First-principles data

formula & space group & functional & maximum local moment m$_{max}$ [μ_B] & magnetization [T] & abs((N_↑ − N_↓)/(N_↑ + N_↓)) at E$_{F}$ [%] & ferromagnetic stabilization energy relative to the lowest competing magnetic order [meV per magnetic atom] \\
\hline
tetragonal FeGa$_{3}$Ni$_{8}$ & P4/mmm, no. 123 & DFT-r2SCAN & 2.91 & 0.45 & 57 & 41 \\